zinc-blende Si0.5Ge0.5 (110) (F-43m), d_slab = 9.8 Å, hydrogen termination
functional: DFT-PBE
VBM depth below vacuum: 4.59 eV

ordered Ge0.5Si0.5O2 (010) (Pc), 7.1 Å thick
functional: PBE0@PBE
VBM depth below vacuum: 9.76 eV